Within r²SCAN+rVV10 with HSE06 band edges + a hydrogenic model with r²SCAN's band mass, a substitutional lanthanum impurity at the lead site in galena (lead(II) sulfide) (best-case growth conditions for incorporation, μ_La = -4.32 eV and μ_Pb = 0 eV with the elemental standard states as zero) (remark: not checked against measurements) is found to have a defect formation energy at the valence band maximum (q = 0) of 0.31 eV.
A substitutional tin impurity at the phosphorus site in ordered In0.25Al0.75P (space group P-43m) (alloy with ordered site occupancies, growth conditions best suited to forming the defect, μ_Sn − μ_Sn(elemental) = 0 eV, μ_P − μ_P(elemental) = -0.76 eV) was studied in r²SCAN with HSE06 band edges (remark: not checked against measurements), where its defect formation energy at the valence band maximum (q = +2) equals 1.55 eV, its defect formation energy at the valence band maximum (q = +1) equals 1.78 eV, its defect formation energy at the valence band maximum (q = 0) equals 2.34 eV, its defect formation energy at the valence band maximum (q = -1) equals 3.48 eV and its formation energy for EF in the middle of the band gap equals 2.28 eV.
A substitutional rhodium impurity at the zirconium site in ordered Hf0.5Zr0.5O2 (space group Cmmm) (best-case growth conditions for incorporation, μ_Rh = -0.32 eV and μ_Zr = -8.68 eV with the elemental standard states as zero) was studied in r²SCAN with HSE06 band edges (remark: the host itself is unstable; the chemical potentials are unsure; not checked against measurements), where its defect formation energy at the valence band maximum (q = -4) equals 16.33 eV and its formation energy for EF in the middle of the band gap equals 0.27 eV.
Vanadium (V, which isn't a vacancy) on C's site in Si2CN4 (space group Aea2) (with the pure elements as reservoirs) was studied in HSE06 hybrid DFT (remark: a hybrid suits this metal reservoir poorly; not checked against measurements), where its defect formation energy at the valence band maximum (q = -3) equals 14.25 eV and its defect formation energy at the valence band maximum (q = -4) equals 20.03 eV.
H on P's site in GaAl3P4 (space group P-43m) (an ordered alloy, in the growth that favours it most, with chemical potentials relative to the elements of -0.71 eV for H and -1.05 eV for P) was studied in r²SCAN with HSE06 band edges (remark: not checked against measurements), where its defect formation energy at the valence band maximum (q = +2) equals 1.32 eV, its defect formation energy at the valence band maximum (q = +1) equals 2.48 eV, its defect formation energy at the valence band maximum (q = 0) equals 3.41 eV, its defect formation energy at the valence band maximum (q = -1) equals 5.54 eV, its defect formation energy at the valence band maximum (q = -2) equals 7.82 eV and its formation energy for EF in the middle of the band gap equals 3.41 eV.
Within r²SCAN with HSE06 band edges, an oxygen interstitial in Al3 N4 Y1 (space group Cm) (ordered phase of the alloy, optimal growth conditions for incorporation, O chemical potential -4.53 eV relative to its elemental reference) (remark: a lower state may be missing; not converged with the cell's size; the host itself is unstable; the chemical potentials are unsure; not checked against measurements) is found to have a defect formation energy at the valence band maximum (q = +2) of 1.99 eV and a defect formation energy at the valence band maximum (q = +1) of 2.82 eV.
Within r²SCAN+rVV10 with HSE06 band edges, a substitutional arsenic impurity at the cadmium site in ordered Mg0.75Cd0.25Te (space group P-43m) (alloy with ordered site occupancies, growth conditions best suited to forming the defect, μ_As − μ_As(elemental) = 0 eV, μ_Cd − μ_Cd(elemental) = -0.94 eV) (remark: an unsure finite-size correction; not checked against measurements) is found to have a defect formation energy at the valence band maximum (q = -3) of 9.63 eV.
A substitutional silicon impurity at the oxygen site in rhombohedral LAO (best-case growth conditions for incorporation, μ_Si = -0.15 eV and μ_O = -5.33 eV with the elemental standard states as zero) was studied in r²SCAN with HSE06 band edges (remark: an unsure finite-size correction; not checked against measurements), where its defect formation energy at the valence band maximum (q = +6) equals -11.20 eV, its defect formation energy at the valence band maximum (q = +5) equals -7.68 eV, its defect formation energy at the valence band maximum (q = +4) equals -6.12 eV and its formation energy for EF in the middle of the band gap equals 4.51 eV.
A substitutional copper impurity at the indium site in zinc-blende indium(III) phosphide (best-case growth conditions for incorporation, μ_Cu = -0.07 eV and μ_In = -0.49 eV with the elemental standard states as zero) was studied in r²SCAN+rVV10 with HSE06 band edges (remark: not checked against measurements), where its defect formation energy at the valence band maximum (q = -1) equals 2.25 eV, its defect formation energy at the valence band maximum (q = -2) equals 3.05 eV and its formation energy for EF in the middle of the band gap equals 1.55 eV.
Within r²SCAN with HSE06 band edges, a substitutional platinum impurity at the cerium site in ceria (cerium dioxide) (best-case growth conditions for incorporation, μ_Pt = 0 eV and μ_Ce = -8.97 eV with the elemental standard states as zero) (remark: not checked against measurements) is found to have a defect formation energy at the valence band maximum (q = +5) of -1.94 eV, a defect formation energy at the valence band maximum (q = +4) of -1.47 eV, a defect formation energy at the valence band maximum (q = +3) of -0.81 eV, a defect formation energy at the valence band maximum (q = +2) of 0.18 eV, a defect formation energy at the valence band maximum (q = +1) of 1.61 eV and a defect formation energy at the valence band maximum (q = 0) of 2.60 eV.
Within HSE06 hybrid DFT, a phosphorus interstitial in orthorhombic yttrium trifluoride (space group Pnma) (μi = μi(pure element) for every species) (remark: a lower state may be missing; an unsure finite-size correction; not checked against measurements) is found to have a defect formation energy at the valence band maximum (q = +5) of -16.41 eV.
Within r²SCAN+rVV10 with HSE06 band edges, Mn on Zn's site in MgZnSe2 (space group P-4m2) (an ordered alloy, in the growth that favours it most, with chemical potentials relative to the elements of -1.79 eV for Mn and -1.46 eV for Zn) (remark: not checked against measurements) is found to have a defect formation energy at the valence band maximum (q = 0) of 0.05 eV and a formation energy for EF in the middle of the band gap of 0.05 eV.